First-principles data

CaC$_{4}$O$_{4}$ (calcium squarate) (I4$_{1}$/amd), +1.6% uniaxial strain along [100] | CHGNet 0.3.0 (machine-learned potential) | average volume per atom: 13.9 Å³ per atom